compound, space group, method, net magnetic moment μ [μB/atom]
copper antimony diselenide (CuSbSe2), "P3m1, no. 156", r²SCAN+rVV10, 0.0
NbVS3, "P321, no. 150", r²SCAN+rVV10, 0.0
Ra2Ba3AuSb3, "P6_3/mcm, no. 193", r2SCAN meta-GGA, 0.0
KAg5Te2Se, "P4_2/mnm, no. 136", r²SCAN+rVV10, 0.0